Computed values

Within r²SCAN, GdRh₂Si (space group Pnma) (remark: the magnetic order is undecided) is found to have a max. atomic moment of 7.02 μB, a saturation magnetization of 1.23 T, a magnitude of the spin polarisation of the Fermi-level density of states of 4 % and an E(lowest non-FM order) − E(FM) of 1 meV per magnetic atom.